First-principles data

With r²SCAN+rVV10 and r²SCAN, we obtain for Ag2 Ba1 S3 Se1 Sn1 in P1 (remark: signs depend on the cell's orientation) an e31 of 0.09 C m⁻², an e32 of -0.04 C m⁻², an e33 of -0.04 C m⁻², an e34 of -0.03 C m⁻², an e35 of -0.09 C m⁻² and an e36 of 0.08 C m⁻².